First-principles data

compound; symmetry; case; theory; remark; result
(Sr, Sn)-codoped w-AlN with Sr on 8.33% and Sn on 8.33% of cation sites; -; stress-free, one quasi-random Al40Sr4Sn4N48 cell; DFT-r2SCAN; the same calculation in r2SCAN+rVV10 missed its lab check; "optical permittivity perpendicular to c 4.65; optical permittivity along c 4.83"
the gas-phase reaction SiMe4 + NH3 → SiMe3(NH2) + CH4; -; -; PBE0-D3(BJ); -; "reaction enthalpy at 298 K -52.1 kJ/mol; reaction entropy at 298 K and 1 bar 13 J/(mol K)"
HfSiO4; I41/amd; vacancy of Si, net spin 2 μB at charge 0 and 1 μB at charge -1; HISS; "the same atoms are lower as another defect; this method missed its lab check"; "transition level above valence band (0/-1) 2.84 eV; transition level below conduction band (0/-1) 5.37 eV"
near-interface Ge dangling bond with two O and one Ge back-bonds at GeO₂ on Ge(001) (model 2); -; 1.1 Å into the amorphous GeO2 from interface 1, total charge 0, reaction: Ge• + HF → Ge-F + H; LC-ωPBE; "one path at one site in one model; a route with other bond changes is lower; an end point may not be fully relaxed; more than one step, with one saddle converged; the path dips below its start; not checked against measurements"; forward barrier 1.97 eV